PBEsol ΔSCF on r²SCAN+rVV10 geometries gives a surface Mo atom (bonded to 10 Mo, and to Ti and I of the adsorbate; level with the adsorbate-free surface's top heavy atom; one of 2 alike) beside intact adsorbed TiI4 on Mo(110) (clean surface) (surface concentration Γ = 0.89 nm⁻²) (remark: its lab check passed, but had no case like this; partly dissociated, with a bond stretched by over 18%; at best metastable, as a reacted form is lower) a Mo 3d5/2 core-level binding energy (CLBE, Fermi-level reference, aligned to one measured peak) of 227.50 eV and a Mo 3d5/2 core-level shift with respect to the substrate line of -0.39 eV.